| Crystal | Symmetry | System | Functional | Remark | Result |
|---|---|---|---|---|---|
| Na3H6TaO7 | R3, no. 146 | - | MACE-MPA-0 (machine-learned potential) | - | shear modulus (Hill average) 20.05 GPa; Young's modulus (Hill average) 50.61 GPa; elastic constant C11 56.68 GPa; elastic constant C12 21.18 GPa; elastic constant C13 20.37 GPa; elastic constant C33 86.87 GPa |
| La2CoIn5Ga5 | I-4m2 | - | r2SCAN | - | volume 23 Å³ per atom |
| InBPAs | Pmm2 | - | PBEsol | - | formation energy 0.1 eV per atom |
| Ru2SiO | P-6m2 | - | PBE | doubtful: it includes the strain energy of another functional's geometry | formation energy -0.2 eV per atom |
| MgZnO2 | P3m1, no. 156 | ordered P3m1 structure with 33% unlike-atom pairs | SevenNet-l3i5 (machine-learned potential) | - | formation energy -2.0 eV per atom |
| BiSbTe3 | R3m | -3% uniaxial strain along [11-20] | SevenNet-0+D3(BJ) (machine-learned potential) | - | energy relative to the unstrained cell 2.798 meV/atom; uniaxial stress, positive in tension -0.924 GPa |
| Hf3Zr5N8 | P-6m2, no. 187 | +1.5% [0001] uniaxial strain, lateral dimensions fixed | r2SCAN | - | density of states within about 0.4 eV of the Fermi level 0.262 states/eV per atom; energy relative to the unstrained cell 4.356 meV/atom; uniaxial stress, positive in tension 8.049 GPa |
| BaCaF4 | R-3m, no. 166 | (0001) biaxial strain, ε = +1% | PBE | - | calculated band gap 6.4 eV |